Formula; Space group; Functional; Lowest singlet exciton binding energy from the Bethe–Salpeter equation [eV]; Energy offset ΔE of the lowest optically bright exciton from the lowest singlet state [meV]; Energy of the first non-dark singlet exciton relative to the lowest singlet [meV]
Hg3Sb2F12; P-1; the Bethe-Salpeter equation (on r2SCAN's bands); 0.767; 0.000; 0.000